{"compound": "InAlP2", "space_group": "P-4m2", "system": "silicon substitutional on phosphorus", "method": "DD-RSH-CAM", "distance from the Si atom to its nearest neighbour, Al (charge +1) [Å]": 2.44, "displacement of the Si atom from the lattice site (charge +1) [Å]": 0.22, "distance from the Si atom to its nearest neighbour, Al (charge 0) [Å]": 2.43, "displacement of the Si atom from the lattice site (charge 0) [Å]": 0.12, "distance from the Si atom to its nearest neighbour, Al (charge -1) [Å]": 2.41, "displacement of the Si atom from the lattice site (charge -1) [Å]": 0.02}